Computed values

According to rev-vdW-DF2, acac adsorbed on Mo(111) (acac: acetylacetonate) has a shortest C-Mo distance (adsorbate C, surface Mo) of 2.31 Å, a shortest O-Mo distance (adsorbate O, surface Mo) of 2.12 Å, a d_max(C-C) within the adsorbate of 1.51 Å and an internal C-O bond length of the adsorbate of 1.41 Å.